Computed values

Task: estimate the rev-vdW-DF2 result for SiBrCl₂* → SiCl₂* + Br* on the Si-terminated Mo₃Si(110) surface.
Answer: d_TS(Si-Br), breaking bond 3.02 Å, abs(ν_imag) at the TS, rigid slab 76 1/cm, net Bader charge of the adsorbate at the transition state -0.59 e and zero-point energy correction to the forward activation energy -0.02 eV

Task: estimate the rev-vdW-DF2 result for the reaction SiH2Br* → SiH2* + Br* on Mo(321).
Answer: d_TS(Si-Br), breaking bond 2.51 Å, abs(ν_imag) at the TS, rigid slab 32 1/cm, net Bader charge of the adsorbate at the transition state -0.67 e and zero-point energy correction to the forward activation energy -0.01 eV

Task: estimate the rev-vdW-DF2 result for cleavage of bromine from surface-bound SiBr₂Cl₂, with SiBrCl₂ and Br both staying adsorbed, on tetragonal WSi₂(112) terminated by silicon.
Answer: d_TS(Si-Br), breaking bond 2.29 Å, abs(ν_imag) at the TS, rigid slab 73 1/cm, net Bader charge of the adsorbate at the transition state -0.28 e and zero-point energy correction to the forward activation energy -0.02 eV

Task: estimate the rev-vdW-DF2 result for SiHBr* → SiH* + Br* on the Si/Ti-terminated C54-TiSi₂(131) surface (lattice parameters a < b < c).
Answer: d_TS(Si-Br), breaking bond 2.68 Å, abs(ν_imag) at the TS, rigid slab 59 1/cm, net Bader charge of the adsorbate at the transition state -0.62 e and zero-point energy correction to the forward activation energy -0.02 eV

Task: estimate the rev-vdW-DF2 result for the surface reaction SiBr₃(a) → SiBr₂(a) + Br(a) on the Si termination of hexagonal MoSi₂(101̄1) (remark: the surface itself rearranges).
Answer: d_TS(Si-Br), breaking bond 2.90 Å, abs(ν_imag) at the TS, rigid slab 111 1/cm, net Bader charge of the adsorbate at the transition state -0.56 e and zero-point energy correction to the forward activation energy -0.02 eV